With DFT (r2SCAN), we obtain for Li$_{2}$KSb [Pmmn] a hole conductivity effective mass (directional harmonic mean) of 0.391 m₀. Calculations on Al$_{2}$AuTi [P4/mmm] with vdW-DF-cx yield a density of states within about 0.4 eV of the Fermi energy of 0.491 states/eV per atom. With DFT (PBEsol), we obtain for neutral antisite Au on the La sublattice (Au$_{La}$) in AlAu$_{6}$La$_{2}$ [P-3m1] (27 atoms/cell) a density of states within about 0.4 eV of the Fermi energy of 0.398 states/eV per atom. Calculations on CuAg$_{6}$ [I4/mmm] with r2SCAN+D3(BJ) yield a density of states within about 0.4 eV of the Fermi energy of 0.257 states/eV per atom. Calculations on PtRhMo$_{2}$ [P4/mmm] with r2SCAN-L yield a density of states within about 0.4 eV of the Fermi energy of 0.755 states/eV per atom. With DFT (r2SCAN), we obtain for Al$_{4}$Ag$_{2}$La$_{3}$(110) surface [C2/m] (film thickness 8.5 Å) a work function of 3.3 eV. Calculations on neutral antisite Zn on the Ca sublattice (Zn$_{Ca}$) in ZnCaSi [P6$_{3}$/mmc] (24 atoms/cell) with DFT (PBEsol) yield a density of states within about 0.4 eV of the Fermi energy of 0.243 states/eV per atom. With PET-MAD-S 1.6 (machine-learned potential), we obtain for neutral antisite La on the Al sublattice (La$_{Al}$) (next to 8 Al and 1 Fe) in Al$_{11}$FeLa [P-1] (supercell size: 26 atoms, reference: pure elements) a defect formation energy of 1.7 eV.